{"compound": "2H-MoTe2 (space group P63/mmc) with As replacing 2.08% of the Te atoms (5.4×10²⁰ cm⁻³)", "system": "bulk layered material, ordered neutral dopants, lattice constants fixed at pristine r2SCAN+rVV10 values, SOC neglected", "method": "LAK on r2SCAN+rVV10 geometries", "remark": "not checked against measurements", "calculated band gap E_g of the undoped host [eV]": 0.942}